DFT results

The reaction [C4H10O3P]* + Mo(CO)6 → [C4H10O3P]Mo(CO)5* + CO at a full inhibitor layer of butylphosphonic acid (bound by BuPO3H2 + OH* → PC4H10O3* + H2O; 5.4 per nm²) on amorphous Al$_2$O$_3$ with 7.2 OH per 100 Å² of surface (surface cell area 1.11 nm²) was studied in HSE06-D3(BJ)//r2SCAN+rVV10 (remark: not checked against measurements; one patch of a glass that a learned potential made; the reference layer relaxed to a lower form; the slab has a lower form), where its ΔE$_r$ for non-interacting reactants going to non-interacting products equals 1.48 eV.

Within optB88-vdW//rev-vdW-DF2, *CH3CH2C(O)CHCCHC → *CH3CH2C(O)CHCCC + *H over Ir(211) (remark: not checked against measurements) is found to have a reaction energy for separately adsorbed reactants and products of 0.17 eV.